DFT results

The (010) surface of La2Co3NiB4 in C222 (no spin) was studied in DFT-r2SCAN, where its WF equals 2.1 eV.